When a (110)-oriented surface of orthorhombic ScTaGaAl in Pmm2, no. 25 (7.1 Å thick film) is calculated with GGA-PBE, the work function is 4.04 eV.
We ran r²SCAN on monoclinic AlIn<sub>5</sub>P<sub>3</sub>As<sub>3</sub> in Cm, no. 8 and found that its mean distance from In to its 4 nearest neighbours is 2.590 Å and its mean distance from Al to its 4 nearest neighbours is 2.471 Å.
When a cobalt-on-manganese substitution in Cu2Sb-type manganese aluminum germanide (Co doping level: 25%) is calculated with GGA-PBEsol, the density of states within about 0.4 eV of the Fermi level is 0.513 states/eV per atom, the spin polarisation near the Fermi level is -29.79 %, the net spin moment of the cell is 4.292 μB and the largest spin moment on one atom is 1.702 μB.
When rhombohedral Y<sub>2</sub>Ni<sub>2</sub>SiTe in R3m, no. 160 is calculated with GGA-PBE (remark: doubtful: it includes the strain energy of another functional's geometry), the formation energy is -0.78 eV per atom.
When a (11-20)-oriented surface of PbSb2O6-type calcium metaantimonate in P-31m, no. 162 (5.3 Å thick film) is calculated with PBE+D3(BJ), the theoretical smallest direct gap is 2.341 eV.
When a (11-20)-oriented surface of hexagonal NiMoP<sub>2</sub> in P6<sub>3</sub>/mmc, no. 194 (8.3 Å thick film) is calculated with GGA-PBEsol, the work function is 4.76 eV.
When a neutral tellurium-on-arsenic antisite in trigonal Ge<sub>2</sub>As<sub>2</sub>Te<sub>5</sub> in P-3m1, no. 164 (36-atom simulation cell, with respect to the elemental phases) is calculated with rev-vdW-DF2, the formation energy is 0.62 eV.
We ran GGA-PBE on a neutral B vacancy in AlBNSb in R3m (28-atom cell, from the pure elements) (remark: doubtful: it includes the strain energy of another functional's geometry) and found that its formation energy is -1.36 eV.
We ran PW91 on a phosphorus-on-carbon substitution in trigonal Y<sub>3</sub>C<sub>2</sub>I in P-3m1, no. 164 (1 out of 8) and found that its substitution energy is -2.10 eV.
When monoclinic VW<sub>2</sub>Ge<sub>6</sub> in C2/m, no. 12 is calculated with r²SCAN, the volume is 14.9 Å³ per atom.
When NaBeSb in P63/mmc (under -1.6% of biaxial strain in the (0001) plane) is calculated with PBE0, the theoretical widest gap near the Fermi level is 2.100 eV and the theoretical gap between filled and empty levels is 2.100 eV.
When a nanosheet of monoclinic W<sub>2</sub>SSe<sub>3</sub> in C2/m, no. 12 (2-layer slab) is calculated with GLLB-SC (remark: doubtful), the electron effective mass is 0.50 electron masses.
We ran GGA-PBEsol on a (11-20)-oriented surface of rhombohedral Ba<sub>2</sub>PCl in R-3m, no. 166 (4.6 Å thick film) and found that its theoretical band gap is 1.32 eV.
When a nanosheet of monoclinic PtSSe in P2<sub>1</sub>/m, no. 11 (2-layer slab) is calculated with PBE+D3(BJ), the mean distance to the nearest neighbour is 2.431 Å, the height between the outermost atoms is 7.552 Å and the mean spacing of the layers is 4.922 Å.
When a sheet of GeBiInSe4 is calculated with GGA-PBE, the ionization energy is 5.66 eV.
We ran GGA-PBEsol on a (11-20)-oriented surface of rhombohedral PdHfO<sub>3</sub> in R-3, no. 148 (11.0 Å thick film) (remark: doubtful: it includes the strain energy of another functional's geometry) and found that its surface energy is 0.06 J/m².
When a zirconium-on-yttrium substitution in B1 yttrium(III) nitride (Zr doping level: 25%) is calculated with r²SCAN (remark: doubtful), the net spin moment of the cell is 0.184 μB and the largest spin moment on one atom is 0.084 μB.
When the (001) surface of Ni3Sn2Sb2 in C2/m (5.1 Å film) is calculated with vdW-DF-cx, the theoretical band gap is 0.00 eV.
We ran optB88-vdW on a neutral selenium vacancy in trigonal NiTeSe in P3m1, no. 156 (cell size N<sub>atoms</sub> = 27) and found that its density of states within about 0.4 eV of the Fermi level is 0.517 states/eV per atom.
When a zirconium-on-titanium substitution in orthorhombic Ti<sub>4</sub>GaAl<sub>3</sub> in Pmmm, no. 47 (1 out of 16) is calculated with MACE-MPA-0 (machine-learned potential), the substitution energy is 0.09 eV.
We ran B3LYP on a (110)-oriented surface of thortveitite-type cadmium pyrovanadate (11.1 Å thick film) and found that its ionization energy is 8.42 eV.
We ran GGA-PBE on a (010)-oriented surface of monoclinic Ag<sub>2</sub>CuSn in P2<sub>1</sub>/m, no. 11 (9.1 Å thick film) and found that its density of states within about 0.2 eV of the Fermi level is 0.265 states/eV per atom.
When a neutral strontium vacancy in rhombohedral BST 50/50 in R3m, no. 160 (40-atom simulation cell, with respect to the elemental phases) is calculated with GGA-PBEsol, the formation energy is 8.87 eV.
We ran r²SCAN on a (001)-oriented surface of rock-salt indium mononitride (11.6 Å thick film) and found that its density of states within about 0.2 eV of the Fermi level is 0.103 states/eV per atom.